Simulation summary

## Mn solute in the Σ19 (331)/[1-10] symmetrical tilt grain boundary of fcc Cu, one solute atom per 1.11 nm²
r²SCAN results
remark: not checked against measurements
free-surface segregation energy from a substitutional site in bulk Cu (negative if bound) (solute at its most stable site on either fracture surface): -0.17 eV